Computed values

Nb2FeIr2CoAl2 in P-4m2 by hybrid DFT (HSE06) -> largest spin moment on one atom 2.893 μB
NpCu4Al8 in I4/mmm, no. 139, +1.5% biaxial strain in the (001) plane by DFT (r2SCAN) (remark: doubtful: the result may have an error that comes from the set-up or the analysis) -> largest spin moment on one atom 3.789 μB
Zr3VS2Se6 in P3m1, no. 156 by hybrid DFT (HSE06) -> largest spin moment on one atom 1.382 μB
MnBr3 in R-3, no. 148, spins ferromagnetic by DFT (LDA) -> largest spin moment on one atom 3.537 μB
ZnNiO2 in R3m, no. 160, spins parallel by hybrid DFT (HSE06) -> largest spin moment on one atom 1.751 μB
Hf2VSSe5 in P3m1, no. 156 by HSE06+D3(BJ) -> largest spin moment on one atom 1.368 μB
BaFeSb2O6 in R3 by DFT (r2SCAN) -> largest spin moment on one atom 3.642 μB
ZnMn2CrO6 in R3, no. 146, +0.75% biaxial strain in the (0001) plane by DFT (r2SCAN) -> largest spin moment on one atom 3.410 μB, energy relative to the unstrained cell 1.086 meV/atom, mean in-plane stress, positive in tension 2.671 GPa